Computed values

compound & system & method & DOS within ~0.4 eV of E_F [states/eV per atom] \\
\hline
C11b Hf2Cu & biaxially strained by -1% in the (001) plane & DFT (r2SCAN) & 0.496 \\